First-principles data

BaAg2Si2 (I4/mmm), -1% biaxial strain in the (110) plane by DFT (PBEsol) (remark: without LO-TO splitting) → highest-frequency Γ mode without LO–TO splitting 360 cm^-1
TaPt2Ag (I4/mmm) by r2SCAN meta-GGA (remark: without LO-TO splitting) → highest-frequency Γ mode without LO–TO splitting 188 cm^-1
tantalum oxide TaO (R-3m) by HSE06 hybrid DFT (remark: without LO-TO splitting) → highest-frequency Γ mode without LO–TO splitting 367 cm^-1
Sc3 Se1 Te2 (P-3m1), under uniaxial strain of -1.5% in the [0001] direction by r2SCAN meta-GGA (remark: without LO-TO splitting) → highest-frequency Γ mode without LO–TO splitting 235 cm^-1
La6 S1 Sb3 Se2 (C2/m) by DFT (PBEsol) (remark: without LO-TO splitting) → highest-frequency Γ mode without LO–TO splitting 199 cm^-1
Ba2 Br1 P1 (R-3m) by DFT (PBEsol) (remark: without LO-TO splitting) → highest-frequency Γ mode without LO–TO splitting 215 cm^-1
Ag-Cd-Sn compound AgCdSn (I4mm) by DFT (PBEsol) (remark: without LO-TO splitting) → highest-frequency Γ mode without LO–TO splitting 118 cm^-1
zirconium titanium nickel silicide ZrTi2Ni3Si3 (P3m1) by DFT (PBEsol) (remark: without LO-TO splitting) → highest-frequency Γ mode without LO–TO splitting 359 cm^-1